monoclinic Ag2CdSiSe3Te [Cm] (biaxial ε_∥ = -3%, (100) plane) was studied in r²SCAN, where its volume equals 26.2 Å³ per atom.

NaAg4Br5 [I4/mmm] (+1.6% biaxial strain in the (001) plane) was studied in r²SCAN, where its volume equals 25.0 Å³ per atom.

tetragonal Zr4Te3Se [I4mm] was studied in SOGGA11 (remark: doubtful: it relaxed to a cell whose proportions differ from the given one's by over 8%), where its volume equals 23.2 Å³ per atom.

rhombohedral Co3Ag3O4 [R-3m] was studied in r²SCAN (remark: not the ground state), where its volume equals 15.0 Å³ per atom.